{"formula": "the reaction Cu(Me-amd)* + H* → Cu* + HMe-amd* on Al/Cu-terminated θ-CuAl2(101)", "case": "HMe-amd: N,N'-dimethylacetamidine, Me-amd: N,N'-dimethylacetamidinate", "xc": "harmonic transition-state theory on optB88-vdW//rev-vdW-DF2", "remark": "the same calculation in rev-vdW-DF2 missed its lab check on barriers", "log10 of the forward rate constant in s⁻¹ (200 °C, per site at unit coverages)": -1.2, "log10 of the forward rate constant in s⁻¹ (300 °C, per site at unit coverages)": 1.3, "log10 of the forward rate constant in s⁻¹ (400 °C, per site at unit coverages)": 3.0, "log10 of the backward rate constant in s⁻¹ (300 °C, per site at unit coverages)": 6.8}
{"formula": "amorphous In-Ga-Zn-O (In:Ga:Zn = 2:3:1)", "case": "Ga atom (bonded to 5 O; 3.81 Å from the defect) at interstitial H (charge -1; as H on metal; nearest metals In at 1.7 Å, Zn at 2.7 Å, Zn at 2.9 Å, Ga at 3.3 Å and Ga at 3.8 Å)", "xc": "HSE06 on r2SCAN geometries", "remark": "such values missed their lab check; a learned potential made the glass; usually not the lowest form at this charge; includes a lasting rearrangement of the glass", "quadrupole coupling C_Q of ⁷¹Ga [MHz]": 7.3}
{"formula": "B4 ZnO", "case": "zinc-site technetium, in its lowest form at each charge", "xc": "DFT-r2SCAN", "remark": "not checked against measurements", "lowest principal value of the elastic dipole (positive if it expands the crystal) (charge +3, Fermi level at the valence band top) [eV]": 12.0, "middle principal value of the elastic dipole (positive if it expands the crystal) (charge +3, Fermi level at the valence band top) [eV]": 18.7, "highest principal value of the elastic dipole (positive if it expands the crystal) (charge +3, Fermi level at the valence band top) [eV]": 18.7}
{"formula": "dissociation of surface-bound SiI3N(C(CH3)(NCH3))(CH3) into surface-bound SiI2N(C(CH3)(NCH3))(CH3) and I on Sc/Si-terminated ScSi(010) (axes c < a < b)", "xc": "harmonic transition-state theory on rev-vdW-DF2", "remark": "this method missed its lab check on barriers; it probably has a faster way to split; no saddle, as the path falls straight to the products; a reactant or product has no intact minimum; further bonds break past the saddle", "log10 of the backward rate constant in s⁻¹ (300 °C, per site at unit coverages)": -11.3}
{"formula": "amorphous In-Ga oxide (In:Ga = 1:5)", "case": "Ga atom (bonded to 4 O; 3.78 Å from the defect) at interstitial H (charge -1; as a hydroxyl; nearest metals Ga at 2.4 Å, Ga at 2.5 Å, Ga at 2.5 Å, Ga at 2.7 Å and Ga at 2.8 Å)", "xc": "LAK on r2SCAN geometries", "remark": "such values missed their lab check; a learned potential made the glass; metals trap two of the electrons, and in HSE06 such forms are almost never as stable as charge +1", "quadrupole coupling C_Q of ⁷¹Ga [MHz]": 25.7}
{"formula": "amorphous Ga-Zn oxide (Ga:Zn = 5:1)", "case": "O atom (neighbours Ga at 1.82 Å (which has 4 O), Ga at 1.83 Å (4 O), Zn at 2.02 Å (5 O)), defect-free, quenched sample 3, 1 eV broadening, energy scale calibrated to ZnO's measured peak", "xc": "r2SCAN with half a core hole", "remark": "not checked against measurements; a learned potential made the glass", "peak cross-section of the O K-edge absorption (1st of 2 peaks) [Mb]": 1.50, "peak cross-section of the O K-edge absorption (2nd of 2 peaks) [Mb]": 0.92}
{"formula": "an extra Li atom in amorphous Ti35Al15N50", "case": "relaxed from the largest voids, mean over sites", "xc": "DFT-r2SCAN", "remark": "a learned potential made the glass", "Bader charge of Li (at the easiest hop's saddle) [e]": 0.85, "Bader volume of Li (at the easiest hop's saddle) [Å³]": 3.0, "magnetic moment of Li (at the easiest hop's saddle) [μB]": 0, "distance from Li to its nearest atom (at the easiest hop's saddle) [Å]": 1.90}
{"formula": "perovskite SrZrO3 with 1 Sc for Zr and 1 interstitial H in 8 formula units", "case": "lowest arrangement found, stress-free, space group P1, pseudocubic axes a ≤ b ≤ c, single domain at 0 K and fixed strain", "xc": "r2SCAN+rVV10 with PBEsol's Born charges and ε∞", "remark": "not checked against measurements; the cell is polar, so this may be a frozen ferroelectric's response", "permittivity between fields of ±1 MV/cm (along c)": 34.7, "polarization induced by 1 MV/cm (along c, in the stiffer sense) [μC/cm²]": 2.98, "energy density stored at 1 MV/cm (along c, in the stiffer sense) [J/cm³]": 1.48, "polarization induced by 1 MV/cm (along c, in the softer sense) [μC/cm²]": 2.98, "energy density stored at 1 MV/cm (along c, in the softer sense) [J/cm³]": 1.49}
{"formula": "fragmentation of surface-bound Mo(NH)(PF3)3 into surface-bound Mo(NH)(PF3)2 and PF3 on the (001) face of beta-Mo2N terminated by molybdenum and nitrogen", "xc": "r2SCAN+rVV10//rev-vdW-DF2", "remark": "the same calculation in rev-vdW-DF2 missed its lab check; only an estimate, as no saddle converged; the top lies below the separated reactants or products", "activation barrier from the adsorbed reactant [eV]": -0.09}
{"formula": "gas-phase protolysis Ti(N(CH3)2)2Cl2 + HCOOH → Ti(N(CH3)2)(HCOO)Cl2 + HN(CH3)2", "xc": "collision theory for hard spheres 5 Å across", "remark": "not checked against measurements; no saddle was found, and the real rate may be far lower", "log10 of an upper bound on the rate constant in cm³ molecule⁻¹ s⁻¹ (100 °C, high-pressure limit)": -9.4, "log10 of an upper bound on the rate constant in cm³ molecule⁻¹ s⁻¹ (200 °C, high-pressure limit)": -9.4, "log10 of an upper bound on the rate constant in cm³ molecule⁻¹ s⁻¹ (300 °C, high-pressure limit)": -9.4, "log10 of an upper bound on the rate constant in cm³ molecule⁻¹ s⁻¹ (400 °C, high-pressure limit)": -9.3}
{"formula": "aqueous-phase Si–H bond scission in SiH3-H by water (aided by H3PO4)", "case": "3 further explicit waters, etchant at 1 mol/L, direct path with no adduct", "xc": "ωB97M-V/C-PCM//B3LYP-D4", "remark": "this method missed its lab check; the change with temperature is unreliable", "log10 of the Eyring rate per bond in s⁻¹ (80 °C, 1 mol/L of etchant)": -8.5, "log10 of the Eyring rate per bond in s⁻¹ (160 °C, 1 mol/L of etchant)": -6.0}
{"formula": "(111) face of Cu2O with no preadsorbed species", "case": "etch step CH2F2(g) → CH2F (on 1 Cu) + F (on 1 Cu), with the surface's Cu-Cu and Cu-Cu formed (CH2F2 breaking its C-F bond), 1.24 nm² cell", "xc": "HSE06-D3(BJ)//r2SCAN+rVV10", "remark": "not checked against measurements; a higher saddle may lie on the way; the saddle covers only a later part of the step; the saddle covers only part of the step; the surface is metastable, as it has a lower form", "reverse barrier [eV]": 0.64}
{"formula": "SiH3(NiPr2) adsorbed on fluorinated rutile SnO2(110), with 4.7 terminal F and 4.7 bridging F per nm²", "case": "coverage 0.78 per nm², intact", "xc": "r2SCAN+rVV10", "remark": "not checked against measurements; the gap nearly closes, so it's sensitive to the cell and method; depends on the slab's thickness; at best metastable, as a reacted form is lower in r2SCAN+rVV10", "adsorption energy (negative if bound) [eV]": -1.20}
{"formula": "bulk AlSb (F-43m) in which C substitutes for 6.25% of the Al (N_C = 1.1×10²¹ cm⁻³)", "case": "periodic array of neutral dopants, at the undoped r2SCAN+rVV10 lattice, no spin-orbit coupling", "xc": "LAK on r2SCAN geometries", "remark": "not checked against measurements", "energy of the conduction valley at L relative to the band edge (undoped host) [eV]": 0.216, "energy of the conduction valley at Γ relative to the band edge (undoped host) [eV]": 0.705, "change on doping in the energy of the conduction valley at Γ relative to the band edge [eV]": 0.190}
{"formula": "the reaction Hf(N(CH3)2)4(NH2)* → Hf(N(CH3)2)4* + NH2* on Hf/N-terminated HfN(100)", "xc": "rev-vdW-DF2", "Hf-N distance in the transition state (breaking bond) [Å]": 3.63, "magnitude of the transition state's imaginary frequency (rigid slab) [cm-1]": 11, "net Bader charge on the adsorbate in the transition state [e]": -1.22, "zero-point correction to the forward barrier [eV]": -0.04}
{"formula": "ZrO2, tetragonal, S.G. P42/nmc, cation sites 6.25% Sr and 12.5% Nb", "case": "stress-free, one quasi-random Zr26Nb4Sr2O64 cell", "xc": "DFT-HSE06", "remark": "the same calculation in r2SCAN+rVV10 missed its lab check; the tetragonal cell is distorted, and is tetragonal only on average; linear only in small fields", "mean static permittivity (at fixed strain)": 35.8, "lowest principal static permittivity (at fixed strain)": 19.6, "middle principal static permittivity (at fixed strain)": 36.4, "highest principal static permittivity (at fixed strain)": 51.4}
{"formula": "unfunctionalized RuAl(110)", "case": "ordered monolayer of the amine C10H6F17N (R-NH2 → RNH2*, R = 1H,1H,2H,2H-perfluorodecyl), 2.66 molecules per nm², 1 per cell", "xc": "r2SCAN+rVV10 on rev-vdW-DF2 geometries", "remark": "this kind of calculation missed its lab check; r2SCAN+rVV10's magnetism here may be an artefact; such changes were mostly too negative", "change in work function on coating [eV]": -1.10}
{"formula": "amorphous In-Ga oxide (In:Ga = 2:1)", "case": "O atom (bonded to 2 In and 1 Ga; 2.91 Å from the defect) at interstitial H (charge -1; as H on metal; nearest metals In at 1.8 Å, In at 2.0 Å, Ga at 2.4 Å, Ga at 3.3 Å and Ga at 3.6 Å)", "xc": "LAK on r2SCAN geometries", "remark": "such values missed their lab check; a learned potential made the glass; usually not the lowest form at this charge", "quadrupole coupling C_Q of ¹⁷O [MHz]": 4.84}
{"formula": "amorphous gallium zinc oxide with an atomic Ga:Zn ratio of 1:1", "case": "O atom (neighbours Zn at 1.86 Å (which has 3 O), Ga at 1.87 Å (4 O), Zn at 1.92 Å (4 O)), defect-free, quenched sample 5, 1 eV broadening, energy scale calibrated to ZnO's measured peak", "xc": "r2SCAN with half a core hole", "remark": "such values missed their lab check; a learned potential made the glass", "onset of the O K-edge absorption (where the cross-section reaches 0.25 Mb) [eV]": 531.85, "centroid of the O K-edge absorption (over 528 to 548 eV) [eV]": 539.31, "peak energy of the O K-edge absorption (1st of 4 peaks) [eV]": 534.4, "peak energy of the O K-edge absorption (2nd of 4 peaks) [eV]": 538.1, "peak energy of the O K-edge absorption (3rd of 4 peaks) [eV]": 542.9, "peak energy of the O K-edge absorption (4th of 4 peaks) [eV]": 545.4}
{"formula": "magnesium impurity at the CSL Σ9 (114)[1-10] symmetric tilt boundary in fcc copper", "case": "one solute atom per 1.08 nm²", "xc": "DFT-r2SCAN", "remark": "only its sign was checked against measurements", "Rice-Wang change in the work of separation per solute atom (negative if embrittling) (solute at its most stable site on either fracture surface) [eV]": -0.29, "change in the work of separation per area (solute at its most stable site on either fracture surface) [J/m²]": -0.04}
{"formula": "zinc-blende InP", "case": "phosphorus–carbon complex (P_In–C_P), charge 0, spin 1/2, about Cs symmetry, nucleus: P with 3 In at 2.56 to 2.58 Å and 1 P at 2.60 Å, with the most spin", "xc": "DD-PBE0 on HSE06 geometries", "remark": "the isotropic part lacks core polarization", "isotropic ³¹P hyperfine coupling a [MHz]": 690, "axial ³¹P hyperfine coupling b (A∥ = a + 2b) [MHz]": 59.4}
{"formula": "aqueous Ga-O scission with the HF/H3O⁺ pair as the etchant (GaF2(H2O)-OGa(OH)2(H2O) cluster for Ga2O3)", "case": "3 further explicit waters, etchant at 1 mol/L, its parts already together, a path on which the metal first binds the new group", "xc": "PBE0-D3(BJ)/SMD//B3LYP-D4", "remark": "this method missed its lab check; the metal has fewer neighbors than in many solids, so may react far more easily than its film; the metal may hold too few waters; ωB97M-V's barriers on metals are below measured ones; forms with a further bridge, which can be much lower, were left out", "Gibbs energy barrier at 25 °C (largest rise from the reactants or any minimum reached first) [kJ/mol]": 42.9, "log10 of the Eyring rate per bond in s⁻¹ (25 °C, 1 mol/L of preassociated etchant)": 5.3}
{"formula": "Ir(C2H4)2(acac)* on Ir(211) with 6.6 pre-adsorbed CH3* per nm²", "case": "1.82 nm² cell, acac: acetylacetonate", "xc": "r2SCAN+rVV10//rev-vdW-DF2", "remark": "the same calculation in rev-vdW-DF2 missed its lab check on clean surfaces; it may split as it lands; it binds differently on the clean surface", "change in adsorption energy from the clean surface (positive if weaker) [eV]": 3.03}
{"formula": "wurtzite GaN", "sg": "P63mc", "case": "Sc on Ga's site next to interstitial Be, charge +2, Cs symmetry, local vibrational mode: the 7th highest of 7, in a phonon gap", "xc": "DFT-r2SCAN", "share of the mode's kinetic energy (on an N 1.68 Å from the defect's Be)": 0.29, "share of the mode's kinetic energy (on an N 1.67 Å from the defect's Be)": 0.27, "share of the mode's kinetic energy (on the defect's Be)": 0.16, "share of the mode's kinetic energy (on an N 1.63 Å from the defect's Be)": 0.09, "share of the mode's kinetic energy (on a Ga 2.29 Å from the defect's Be)": 0.06, "share of the mode's kinetic energy (on a Ga 2.28 Å from the defect's Be)": 0.05}